Nb-W-Mo compound NbW4Mo3 (space group Pmmm, No. 47)
functional: r²SCAN
worst-axis ρ_0λ: 9.02 ×10⁻¹⁶ Ω m²

CaEuPb2 (space group P4/mmm)
functional: r²SCAN
worst-axis ρ_0λ: 65.2 ×10⁻¹⁶ Ω m²

Ba2Pd3Ga (space group Cmcm)
functional: r²SCAN
worst-axis ρ_0λ: 117 ×10⁻¹⁶ Ω m²

Sc2MgAu4Ga (space group R-3m)
functional: r²SCAN
worst-axis ρ_0λ: 16.2 ×10⁻¹⁶ Ω m²

W-Rh-Pt compound WRh2Pt4 (space group C2/m, No. 12)
functional: r²SCAN
worst-axis ρ_0λ: 14.1 ×10⁻¹⁶ Ω m²

Y-Rh-Ir-Ga compound Y2RhIrGa4 (space group Amm2, No. 38)
functional: r²SCAN
worst-axis ρ_0λ: 15.4 ×10⁻¹⁶ Ω m²

Pd7As2Te (space group I4/mmm)
functional: r²SCAN
worst-axis ρ_0λ: 68.9 ×10⁻¹⁶ Ω m²

Au3GaSb (gold gallium antimonide) (space group P21/m, No. 11)
functional: r²SCAN
worst-axis ρ_0λ: 35.9 ×10⁻¹⁶ Ω m²

Ba2Au3SnGe4 (barium gold tin germanide) (space group P-4m2, No. 115)
functional: r²SCAN
worst-axis ρ_0λ: 63.8 ×10⁻¹⁶ Ω m²

Co3Rh4 (space group I4/mmm)
functional: r²SCAN
worst-axis ρ_0λ: 11.1 ×10⁻¹⁶ Ω m²
spin polarization of the current: 16 %

Nb-W-Mo compound NbWMo14 (space group P4/mmm, No. 123)
functional: r²SCAN
worst-axis ρ_0λ: 8.74 ×10⁻¹⁶ Ω m²

Ag2PSe5 (space group P1, No. 1)
functional: r2SCAN+rVV10
worst-axis ρ_0λ: 117 ×10⁻¹⁶ Ω m²